DFT-PBEsol run on orthorhombic strontium orthogermanate (Ama2) finished: cell length a = 7.872 angstrom, lattice constant b = 9.294 angstrom, cell length c = 5.850 angstrom
rVV10 run on Hf3TiBi4 (Pmmn) finished: average DOS within approximately ±0.4 eV of the Fermi level = 0.878 states/eV per atom